Calculated properties

Task: estimate the DFT (r2SCAN) result for AuAg4Pt in No. 123.
Answer: EFG tensor eigenvalue Vzz for Pt 2.97 ×10²¹ V/m², EFG asymmetry parameter η at the Pt site 0.00, EFG tensor eigenvalue Vzz for Au 6.12 ×10²¹ V/m², EFG asymmetry parameter η at the Au site 0.00, abs(CQ) for Au 81.0 MHz and highest Au NQR frequency 40.5 MHz

Q: What does hybrid DFT (HSE06) give for a Zr dopant on a La site (ZrLa) in amorphous La2Si2O7 (remark: this method failed its lab check; a learned potential made the glass)?
A: The standard deviation of the (0/-1) charge transition level above the VBM across sites is 0.70 eV.